Calculated properties

reaction AlH3(N(CH3)3)* → AlH2(N(CH3)3)* + H* on Al-terminated Al3Ti(110) precovered with 10.0 Cl per nm², 1.4 nm² cell | RPBE//rev-vdW-DF2 (remark: the layer has a lower arrangement that the search missed; the surface itself rearranges; the layer rearranges into a higher form than its reference, and a lower one may exist; may include a further rebuilding of the surface; any barrier to entering the layer is left out; no saddle, and the path may rise further) | barrier along the proposed path, relative to the gas-phase reactant 0.78 eV
vitreous Zr₂Al₂O₇, one Kr atom, at one cell's lowest site, centred 2.19 Å from the nearest atom of the undisturbed glass, closest contact Kr to O 2.61 Å | PBE0-D3(BJ) on r2SCAN+rVV10 geometries (remark: not checked against measurements; a learned potential made the glass; bonds of the glass change) | solution energy (relative to the free gas, negative if bound) 1.86 eV
amorphous 1:3:6 indium-gallium-zinc oxide, Zn atom (neighbours O at 1.83, 1.88 and 1.89 Å; nearest metal Zn at 2.99 Å; 2.62 Å from the defect) at an O vacancy (charge +2; the missing O was bonded to 4 Zn; nearest metals Zn at 2.1 Å, Zn at 2.6 Å, Zn at 2.8 Å, Zn at 2.9 Å and Ga at 3.5 Å) | r²SCAN (remark: such values missed their lab check; a learned potential made the glass) | ⁶⁷Zn quadrupolar coupling constant C_Q 58.4 MHz | electric field gradient asymmetry parameter 0.16
monoclinic hafnia [P2₁/c], O-site S next to Hf-site Al (SO–AlHf), charge +3, at a 3-fold site of O, C1 symmetry, local vibrational mode: the highest of 2, mainly a stretch of O-S | HSE06 at r2SCAN's lattice (remark: its lab check passed, but had no case like this) | harmonic vibrational wavenumber 973 1/cm
H-Si(100) surface (2×1, 1 H on each dimer atom), etch step H2O2(g) → H2O (near the surface, with no covalent bond to it) + O (on the site's neighbour Si and a further Si), with the surface's Si-Si and P-Si parted (the first reaction of H2O2 near the Si-Si back bond of (*Si)2(*SiH)SiH; doped with P; P in place of a subsurface Si, two bonds from the site), 1.18 nm² cell | transition-state theory on RPBE//r2SCAN+rVV10 (remark: r2SCAN+rVV10 missed its lab check on barriers; a state is metallic, and so sensitive to the k-mesh; another bond may react more easily; for very heavy doping, and the dopant's effect is uncertain by about 0.1 eV) | log10 of the forward rate per vacant site (s⁻¹) from the gas at a reactant partial pressure of 1 Torr and 25 °C -2.4 | log10 of the forward rate per vacant site (s⁻¹) from the gas at a reactant partial pressure of 1 Torr and 250 °C 0.2 | log10 of the forward rate per vacant site (s⁻¹) from the gas at a reactant partial pressure of 1 Torr and 600 °C 1.9
zircon-type ZrSiO₄, O vacancy defect next to O-site F (VO–FO), in its lowest form at each charge | HSE06 (remark: not checked against measurements) | formation energy change ΔE_form at the VBM for defect charge +3 and a -1.5% hydrostatic change in cell volume 108 meV | formation energy change ΔE_form at the VBM for defect charge +3 and a +1.5% hydrostatic change in cell volume -119 meV | ΔE_form (-2% biaxial strain, (001) plane, q = +3, EF at VBM) 165 meV | ΔE_form (+2% biaxial strain, (001) plane, q = +3, EF at VBM) -184 meV | strain-induced shift in formation energy for the lowest-energy defect orientation, uniaxial stress along [100], -1% strain, q = +3, EF = E_VBM 2 meV | strain-induced shift in formation energy for the lowest-energy defect orientation, uniaxial stress along [100], +1% strain, q = +3, EF = E_VBM -91 meV
V_As near the Al₂O₃/In₀.₅Ga₀.₅As(110) interface, 0.6 Å into the In0.5Ga0.5As from interface 1, the upper (110) face of In0.5Ga0.5As against Al2O3, at a site bonded to 1 Al + 2 Ga + 1 In | TASK (remark: one site in one model; one charge is only metastable; the same calculation in HSE06 missed its lab check) | E(+3/+2) − EV, with EV of In₀.₅Ga₀.₅As -0.40 eV | E(+3/+1) − EV, with EV of In₀.₅Ga₀.₅As -0.54 eV | E(+2/+1) − EV, with EV of In₀.₅Ga₀.₅As -0.67 eV
Mo [Im-3m], ordered alloy with V on 1 of 16 Mo sites, neutral Mo15V cell of symmetry Pm-3m, in tension along [100], other stresses relaxed | r²SCAN | σ_true (tension, ε = 15%) 30.6 GPa | σ_true (tension, ε = 17.5%) 29.2 GPa
the reaction HCHO* → HCO* + H* on Al-terminated NiAl(100) | harmonic transition-state theory on r2SCAN+rVV10//rev-vdW-DF2 (remark: the same calculation in rev-vdW-DF2 missed its lab check on barriers) | decadic logarithm of the forward rate coefficient in s⁻¹ at 200 °C 5.9 | decadic logarithm of the forward rate coefficient in s⁻¹ at 300 °C 7.2 | decadic logarithm of the forward rate coefficient in s⁻¹ at 400 °C 8.2 | log10(k_rev/s⁻¹) at 300 °C, per site at unit coverages 3.6 | common logarithm of the reaction probability per molecule striking the surface from the gas at 300 °C 0.0
initially bare cubic TaN(100), after adsorbing 10.4 O per nm², reaction H2O(g) → O(surface) + H2(g), 0.77 nm² cell | rev-vdW-DF2//r2SCAN+rVV10 (remark: not checked against measurements; a lower structure may exist; a rebuilt layer, which a real surface needn't reach; r2SCAN+rVV10's magnetism here may be an artefact; the slab may be too thin; the starting surface has a lower form) | coverage-averaged reaction energy, 0 → this coverage -1.79 eV
HfB2 [P6/mmm], Bi migration by the vacancy mechanism, on Hf's site, paired with a vacancy of Hf, rich limits set by the pure elements or spontaneous vacancies, ignoring other compounds | r²SCAN (remark: this method missed its lab check; may not be converged with the cell's size; an upper bound; diffusion in real samples may be far faster) | Ea for diffusion, equilibrium cv, Hf-rich 9.94 eV | Ea for diffusion, equilibrium cv, B-rich 6.73 eV
a shorted capacitor of wurtzite Al0.75Y0.25N (0001) between Zr(0001) electrodes, 8 cation planes thick, ordered alloy with zigzag chains of the rarer cation, hcp Zr strained to fit the film, single domain, planes counted from the interface that the polarization points away from | r2SCAN+rVV10 (remark: not checked against measurements; an interface reacted) | Bader charge averaged over the cations in cation plane 1 1.18 e | Bader charge averaged over the cations in cation plane 2 2.27 e | Bader charge averaged over the cations in cation plane 3 2.28 e | Bader charge averaged over the cations in cation plane 4 2.28 e | Bader charge averaged over the cations in cation plane 5 2.28 e | Bader charge averaged over the cations in cation plane 6 2.28 e
aluminum arsenide [F4̄3m], Al primary knock-on atom (PKA), bonded to 4 As, 144-atom cell at 0 K, kicked along [0.27 -0.77 1], 48° from pointing at a bonded neighbour, on a line that passes 1.0 Å from the Al atom 3.9 Å ahead, one trajectory after a recoil of 10.9 eV | HSE06 on r2SCAN geometries (remark: not checked against measurements) | max. PE over trajectory frames (perfect lattice taken as zero) 9.37 eV
gas-phase reaction SiF3(NEtMe) → SiF3(NHMe) + C2H4 | ωB97M-V//PBE0-D3(BJ) (remark: not checked against measurements) | reaction Gibbs energy, ΔrG, at T = 500 K and p = 1 bar -5 kJ/mol | reaction Gibbs energy, ΔrG, at T = 700 K and p = 1 bar -38 kJ/mol
an antiparallel bilayer of CdI2-type PbCl2 sliding from AbC AcB to AbC BaC stacking, sites lettered from the bottom, anions in capitals | LDA (remark: not checked against measurements) | 2D elastic coefficient C11 for an individual layer 16.8 N/m | 2D elastic coefficient C12 for an individual layer 4.2 N/m
β-Si₃N₄(0001) surface with 6.0 NH₂ and 6.0 NH groups per nm², Si atom (in H8NSi3; bonded to 2 H and N, and to N of the surface) of the adsorbed product of the step N-H* + SiH3(NSi2H6) → N-SiH2(NSi2H6)* + H2, coverage 0.67 per nm² | r2SCAN+rVV10 (remark: the product may have lower forms) | Si–H bond length 1.49 Å | Si–N bond length 1.75 Å | Si–N(surf) bond length 1.70 Å | perpendicular height above the outermost heavy atom of the adsorbate-free substrate 1.6 Å
Mo–O bond cleavage in MoO₂(OH)-OMoO₂OH (a cluster model of MoO₃) by OH⁻ in aqueous solution, 4 further explicit waters, etchant at 1 mol/L, hydrolysis | PBE0-D3(BJ)/SMD//B3LYP-D4 (remark: this method missed its lab check; the change with temperature is unreliable; the metal has fewer neighbors than in many solids, so may react far more easily than its film; the metal may hold too few waters; ωB97M-V's barriers on metals are below measured ones; forms with a further bridge, which can be much lower, were left out) | log10 of the reaction rate per bond in 1/s from the Eyring equation at 80 °C with 1 M etchant 4.4
gallium antimonide [F4̄3m], in tension along [221], other stresses relaxed | r²SCAN | lateral strain in the [11̄0] direction at 15% elongation -0.3 % | lateral strain in the [11̄0] direction at 17.5% elongation -0.3 % | lateral strain in the [11̄0] direction at 20% elongation -0.2 % | lateral strain in the [11̄0] direction at 21.2% elongation -0.2 % | lateral strain in the [11̄0] direction at 22.5% elongation -0.1 %
rhombohedral LAO [R3̄c], O-site N next to Al-site Mg (NO–MgAl), in its lowest form at each charge | r²SCAN (remark: rough, as the host's stress is far from linear; the supercell may bias an open shell's anisotropy; not checked against measurements) | sensitivity of the defect formation energy to biaxial tensile strain in the (001) plane, charge state +3, electron chemical potential at the VBM -240 meV/% | dE_f/dε for uniaxial stress ∥ [100] (ε > 0 in tension, q = +3, EF = E_VBM, min. over orientations) -176 meV/% | upper limit over orientations of the formation energy vs. tensile strain slope, uniaxial stress along [100], charge +3, Fermi energy at the valence band edge 156 meV/%
P42/mnm phase of SnO₂ in which sulfur substitutes for 1.04% of the oxygen atoms (5.7×10²⁰ dopants per cm³), periodic array of neutral dopants, at the undoped r2SCAN lattice, a competing form, site symmetry mm2 | r²SCAN (remark: not checked against measurements) | energy relative to the preferred form with site symmetry m 0.05 eV | mean S nearest-neighbour bond length 2.309 Å | shortest nearest-neighbour bond length at the sulfur atom 2.288 Å | maximum S–ligand bond length 2.320 Å | displacement of the S atom from its ideal lattice site 0.08 Å
α-Al2O3 [R-3c], C on O's site next to Zr on Al's site, charge 0, spin 1/2, about C1 symmetry, nucleus: Al with 5 O at 1.83 to 2.07 Å and 1 C at 1.94 Å, 1.94 Å from the atom with the most spin | HSE06 (remark: the isotropic part lacks core polarization) | smallest-magnitude principal value of the ²⁷Al hyperfine tensor -22.6 MHz | principal ²⁷Al hyperfine coupling of second-largest magnitude -29.4 MHz | largest-magnitude principal value of the ²⁷Al hyperfine tensor -29.8 MHz
clean Ge(001)-(2×1) surface, reaction SiH2Cl2(g) → SiHCl2* + H* (dissociative adsorption; SiHCl2 goes to the Ge atom and H to the Ga atom) at the two atoms of one dimer (bare Ge and bare Ga), 2.56 nm² cell | rev-vdW-DF2//r2SCAN+rVV10 (remark: not checked against measurements) | energy of adsorption before reaction, with negative values for bound states -0.48 eV | reaction energy relative to the separated reactants -0.88 eV
zinc-blende InP [F-43m], O on P's site next to Si on In's site, charge +1, spin 1/2, about Cs symmetry, nucleus: In with 4 P at 2.55 to 2.57 Å, 4.16 Å from the atom with the most spin, mean of 2 alike | HSE06 (remark: this charge is never the stable one; the isotropic part lacks core polarization) | principal ¹¹⁵In hyperfine coupling constant of smallest magnitude 86.4 MHz | intermediate-magnitude principal value of the ¹¹⁵In hyperfine tensor 87.9 MHz | ¹¹⁵In HFC tensor principal value of greatest magnitude 104 MHz
surface reaction CH₃CH₂I* → C₂H₅* + I* over Ru(0001) at a chd coverage of 1.9 per nm², 1.59 nm² cell, chd: 1,3-cyclohexadiene | r2SCAN+rVV10//rev-vdW-DF2 (remark: the same calculation in rev-vdW-DF2 missed its lab check on clean surfaces' barriers; any barrier to entering the layer is left out; further bonds break past the saddle) | saddle-point energy with respect to the gaseous reactant -1.10 eV